the reaction Ir(acac)(CO)2(g) + 3/2 N2H4(g) → Ir(s) + 3 HCN(g) + 4 CO(g) + 5 H2(g), acac: acetylacetonate by CCSD(T) with measured sublimation enthalpies -> reaction enthalpy at 298 K 4.96 eV
freestanding (011)-oriented ZrO₂ thin film 10 cation layers thick, cut from the ferroelectric orthorhombic Pca2_1 phase, uncapped clean surfaces, c-axis polar by LDA on r2SCAN+rVV10 geometries (remark: not checked against measurements) -> energy of the crystal that it was cut from relative to the bulk monoclinic (P21/c) phase 40.1 meV per cation
single iridium adatom at an A-type step, with its square microfacet, on Au(111) by transition-state theory on RPBE with r2SCAN+rVV10's prefactor (remark: the same calculation in r2SCAN+rVV10 missed its lab check on barriers; the adatom is metastable, as it's lower once it enters or rearranges the surface) -> rate per path of hopping along the step's foot (25 °C) 0.041 s⁻¹, rate per path of hopping along the step's foot (100 °C) 25 s⁻¹, rate per path of hopping along the step's foot (250 °C) 38000 s⁻¹, rate per path of hopping along the step's foot (400 °C) 2.2e+06 s⁻¹
corundum (Al₂O₃), Ni in an interstitial position, charge state q = 0 by HSE06 (partly with r2SCAN force constants) + T-matrix (remark: not checked against measurements) -> lowest resonant phonon-scattering frequency (sharp or broad, from the scattering phase shifts) 2.2 THz
amorphous Ga-Zn oxide (Ga:Zn = 5:1), O atom (bonded to 3 Ga; 2.92 Å from the defect) at an O vacancy (charge 0; the missing O was bonded to 3 Ga; nearest metals Ga at 1.5 Å, Ga at 1.6 Å, Ga at 2.1 Å, Ga at 3.6 Å and Ga at 3.7 Å) by HSE06 on r2SCAN geometries (remark: such values missed their lab check; a learned potential made the glass) -> quadrupole coupling C_Q of ¹⁷O 4.16 MHz
bare rutile TiO₂(110), ordered monolayer of the carboxylic acid C13H10O2 (R-COOH → RCOO* + H*, R = biphenyl-4-yl, H* on a surface anion), surface density 2.61 molecules per nm², 1 in each cell by optB88-vdW on rev-vdW-DF2 geometries (remark: not checked against measurements; sensitive to the slab's thickness) -> reaction energy per molecule (from the uncoated surface and the gas, negative if favourable) -2.56 eV
a-InZnO (In:Zn = 1:2), Zn atom (neighbours O at 1.95, 2.03, 2.03 and 2.09 Å; nearest metal Zn at 2.86 Å; 3.27 Å from the defect) at an O vacancy (charge +2; the missing O was bonded to 1 In and 3 Zn; nearest metals Zn at 1.6 Å, Zn at 2.2 Å, Zn at 2.2 Å, In at 3.2 Å and In at 3.3 Å) by LAK on r2SCAN geometries (remark: such values missed their lab check; a learned potential made the glass; includes a lasting rearrangement of the glass) -> quadrupole coupling C_Q of ⁶⁷Zn -12.1 MHz, field-gradient asymmetry η 0.81
dissociation of adsorbed Mo(N(CH₃)₂)4 into adsorbed Mo(N(CH₃)₂)3 and adsorbed N(CH₃)₂ on Mo(321) carrying 7.2 C atoms per nm², A = 1.67 nm² by harmonic transition-state theory on optB88-vdW//rev-vdW-DF2 (remark: the same calculation in rev-vdW-DF2 missed its lab check on clean surfaces' barriers; the surface itself rearranges; an adsorbed state may be short-lived) -> log10 of the forward rate constant in s⁻¹ (200 °C) 12.0, log10 of the forward rate constant in s⁻¹ (300 °C) 12.2, log10 of the forward rate constant in s⁻¹ (400 °C) 12.4
α-cristobalite SiO₂(101) with a single-silanol density of 4.9 nm⁻², reaction O-GaEt2* + H2 → O-GaHEt* + C2H6 (co-reactant's ligand exchange; following O-H* + GaEt3 → O-GaEt2* + C2H6; the grafted Ga is bonded to one O and one OH of the surface), simulation cell of area 1.63 nm² by transition-state theory on RPBE//r2SCAN+rVV10 (remark: r2SCAN+rVV10 missed its lab check on barriers) -> log10 of the rate of crossing the barrier in s⁻¹ (from the gas at 1 Torr, per free site, 100 °C) -18.2, log10 of the rate of crossing the barrier in s⁻¹ (from the gas at 1 Torr, per free site, 200 °C) -13.4, log10 of the rate of crossing the barrier in s⁻¹ (from the gas at 1 Torr, per free site, 300 °C) -10.3, log10 of the rate of crossing the barrier in s⁻¹ (from the gas at 1 Torr, per free site, 400 °C) -8.1
2-atom nickel cluster adsorbed on the hydrogen-passivated 4H-SiC(0001) surface (one H per outermost Si), most stable structure found, including reactions with the surface by r2SCAN+rVV10 (remark: this method missed its lab check; it reacts with the surface, and a lower structure may well be missing) -> binding energy per atom against isolated adatoms (positive if bound) 0.31 eV, energy per atom relative to the bulk metal 1.67 eV, binding energy per atom against free atoms (positive if bound) 3.18 eV
AbC/AcB structure of antiparallel (AP) bilayer CdBr₂, sites labeled bottom to top, uppercase for anions and lowercase for cations by rev-vdW-DF2 (remark: not checked against measurements) -> electrostatic potential step (vacuum above minus below) 3.1 mV, interlayer shear mode of rigid layers 12.9 cm-1, interlayer breathing mode of rigid layers 25.3 cm-1, mean electrostatic potential at the upper layer's atoms minus the lower's 3.3 mV
a free-standing (100) film of 6 cation layers cut from polar orthorhombic (Pca21) HfO2, polar axis c, with 2 × (O added as a peroxide) on each face per 25 Å² cell by LDA on r2SCAN+rVV10 geometries (remark: not checked against measurements; the bare film is only metastable) -> energy change from the bare film (per O added as a peroxide, taking up O2, negative if favorable) -0.053 eV
CH₃CCHCCH(ads) on Ni₂Al₃(101̄1) with Al termination by optB88-vdW//rev-vdW-DF2 (remark: the same calculation in rev-vdW-DF2 missed its lab check) -> formation energy (against CH4(g) and H2(g)) 4.44 eV
amorphous multicomponent oxide with In, Ga and Zn cations in a mole ratio of 2:1:1, O atom (bonded to 3 In and 1 Ga; 3.45 Å from the defect) at an O vacancy with one H 2.6 Å away (charge -1; as H on metal; the missing O was bonded to 2 In and 2 Zn; the metals nearest to the vacant site are Zn at 1.6 Å, In at 1.9 Å, In at 2.1 Å, Zn at 2.5 Å and Zn at 3.5 Å) by LAK on r2SCAN geometries (remark: such values missed their lab check; a learned potential made the glass; metals trap two of the electrons, and in HSE06 such forms are almost never as stable as charge +1) -> quadrupole coupling C_Q of ¹⁷O -3.62 MHz
tetragonal (P42/nmc) ZrO2 with Y on 6.25% of the cation sites and W on 3.12% of the cation sites, stress-free, one quasi-random Zr29Y2WO64 cell by r2SCAN+rVV10 -> volume per cation site 33.82 Å³
N on O's site with added H near the interface of amorphous Al2O3 on β-Ga2O3(-201), 3.3 Å into the β-Ga2O3 from interface 1 by HSE06 (remark: one site in one model; the passivant doesn't stay bonded at the defect; this method missed its lab check) -> isotropic N-14 hyperfine coupling of the atom with the most spin (charge state +3) 34.7 MHz